At the r2SCAN molecular dynamics level, the recoil ejection of Mg from the surface of clean MgO(100) (single trajectory, Mg bonded to 5 O atoms of the slab and 0.04 Å lower than the highest atom, given 12.64 eV of kinetic energy along the outward normal, 1.41 nm² supercell, T = 0 K) shows a magnetic moment within the Mg's atomic spheres (at 62.32 fs) of 0.18 μB and a magnetic moment within the Mg's atomic spheres (at 86.32 fs) of 0.07 μB.